DFT results

C8H9NSe in P-1, (001) biaxial strain, ε = -0.75% | rVV10 | total energy per atom referenced to zero strain 0.033 meV atom⁻¹ | average in-plane stress (σxx + σyy)/2 (tensile > 0) -0.054 GPa
Nb3VTe8 (niobium vanadium telluride) in P-6m2 | r²SCAN+D3(BJ) | bulk modulus K 36 GPa